At the ωB97M-V/SMD//B3LYP-D4 with 12 explicit outer waters level, aqueous [MoOCl2(OH)3]²⁻ (octahedral, doublet) shows a net IAO charge on the outer-sphere waters of -0.50 e.

At the ωB97M-V/SMD//B3LYP-D4 with 12 explicit outer waters level, [Ce(C4H4O4)(H2O)8]⁺(aq) (capped square antiprismatic, doublet, ligand bound by 1 carboxyl O; ligand, in any protonation state: succinate) shows a net IAO charge on the outer-sphere waters of 0.19 e.